First-principles data

## Sc4MgHf (P4/mmm)
r2SCAN meta-GGA results
shear elastic modulus: 35.6 GPa
Young's modulus (Y): 89.2 GPa
Poisson's ratio: 0.25
density: 4.42 g/cc
K: 59.8 GPa
elastic anisotropy (universal index): 1.4

## ZrAu9 (No. 12)
r2SCAN meta-GGA results
shear elastic modulus: 28.5 GPa
Young's modulus (Y): 80.6 GPa
Poisson's ratio: 0.41
density: 17.3 g/cc
K: 152 GPa
elastic anisotropy (universal index): 0.90

## BaMg5 (No. 191)
r2SCAN meta-GGA results
shear elastic modulus: 20.0 GPa
Young's modulus (Y): 48.7 GPa
Poisson's ratio: 0.22
density: 2.45 g/cc
K: 28.9 GPa
elastic anisotropy (universal index): 0.30

## NiMnS3 (No. 148)
r2SCAN meta-GGA results
shear elastic modulus: 60.6 GPa
Young's modulus (Y): 149 GPa
Poisson's ratio: 0.23
density: 4.41 g/cc
K: 92.1 GPa
elastic anisotropy (universal index): 0.13

## SrPb3 (No. 221)
r2SCAN meta-GGA results
shear elastic modulus: 21.4 GPa
Young's modulus (Y): 54.4 GPa
Poisson's ratio: 0.27
density: 9.40 g/cc
K: 39.8 GPa
elastic anisotropy (universal index): 0.07

## Ti4AlN2 (No. 63)
r2SCAN meta-GGA results
shear elastic modulus: 120 GPa
Young's modulus (Y): 295 GPa
Poisson's ratio: 0.23
density: 4.67 g/cc
K: 185 GPa
elastic anisotropy (universal index): 0.27

## La5Bi4S (Immm)
r2SCAN+rVV10 results
shear elastic modulus: 32.5 GPa
Young's modulus (Y): 82.0 GPa
Poisson's ratio: 0.26
density: 7.60 g/cc
K: 57.4 GPa
elastic anisotropy (universal index): 1.6

## Na2MgB4N4H20 (No. 88)
r2SCAN meta-GGA results
shear elastic modulus: 6.6 GPa
Young's modulus (Y): 17.5 GPa
Poisson's ratio: 0.33
density: 1.17 g/cc
K: 16.9 GPa
elastic anisotropy (universal index): 0.59

## AgOF2 (No. 5)
r2SCAN+rVV10 results
shear elastic modulus: 8.3 GPa
Young's modulus (Y): 21.4 GPa
Poisson's ratio: 0.29
density: 4.09 g/cc
K: 11.7 GPa
elastic anisotropy (universal index): 6.5

## NaNdSe2 (No. 166)
r2SCAN+rVV10 results
shear elastic modulus: 26.6 GPa
Young's modulus (Y): 65.6 GPa
Poisson's ratio: 0.23
density: 5.02 g/cc
K: 39.7 GPa
elastic anisotropy (universal index): 0.41

## Ba2AuO2Br (R-3m)
r2SCAN+rVV10 results
shear elastic modulus: 14.0 GPa
Young's modulus (Y): 38.2 GPa
Poisson's ratio: 0.37
density: 6.08 g/cc
K: 47.4 GPa
elastic anisotropy (universal index): 0.68

## lanthanum(III) formate (La(HCO2)3) (No. 160)
r2SCAN meta-GGA results
shear elastic modulus: 27.9 GPa
Young's modulus (Y): 74.4 GPa
Poisson's ratio: 0.34
density: 3.28 g/cc
K: 75.4 GPa
elastic anisotropy (universal index): 0.53